rhombohedral TaAsCl in R3m, free-standing 2D crystal, 1 layer | PBE+D3(BJ) (remark: doubtful) | work function Φ 5.0 eV
CaMnBi2 in P4/nmm, (100) surface, 4.6 Å film | GGA-PBE (remark: not the ground state) | work function Φ 3.9 eV
cubic Ga2RuLi(110) in Fm-3m, 4.3 Å film | GGA-PBE | work function Φ 3.8 eV
β-WSi2(0001), 6.6 Å film | HSE06 | work function Φ 4.3 eV; vs measured: WSi2 (I4/mmm): work function = 4.62 eV
orthorhombic Hf2CSi(100) in Pmn21, 6.4 Å film | r²SCAN+rVV10+SOC | work function Φ 4.2 eV
nickeline (NiAs) in P63/mmc, (11-20) surface plane, 3.6 Å film | GGA-PBE | work function Φ 4.6 eV
orthorhombic W2VSi6(001) in Immm, 9.5 Å film | GGA-PBEsol | work function Φ 4.9 eV
Mo(001), 6.3 Å film | GGA-PBEsol | work function Φ 4.0 eV; vs measured: work function = 4.53 eV (bcc, single crystal, (001) face)
Pb, thin film exposing the (0001) face, about 12 Å thick, with Ge for the outermost Pb | MS2 | work function Φ 4.8 eV
rhombohedral AlCo(11-20) in R-3m, 9.4 Å film | GGA-PBEsol | work function Φ 4.2 eV
Cu, thin film exposing the (110) face, about 10 Å thick, with Rh for the outermost Cu | LDA | work function Φ 5.0 eV
orthorhombic NbTa2C3(010) in Immm, 9.0 Å film | GGA-PBE | work function Φ 3.5 eV